First-principles data

Q: What does PBEsol give for interstitial fluorine at the (101)/[010] symmetric tilt boundary in θ-phase CuAl2 (one solute per 0.92 nm² of boundary area) (remark: not checked against measurements; a lower structure of the clean boundary exists)?
A: The E_seg at the most stable site, relative to a bulk CuAl2 interstitial site (negative = bound) is -0.48 eV.

Task: estimate the PBEsol result for interstitial B at the metastable form of the coincidence interface of Al-terminated θ-CuAl2(001) with N-terminated WC-type TaN(0001) (Γ = 1/1.08 atoms/nm², 3:15 interface supercell, twisted by 15°, TaN lattice strained 0.1% and -3.7%) (remark: not checked against measurements; an idealized interface, with no sites tried inside the TaN; the clean interface may be only metastable; a lower structure may exist).
Answer: E_seg at the most stable site, relative to a bulk CuAl2 interstitial site (negative = bound) -0.51 eV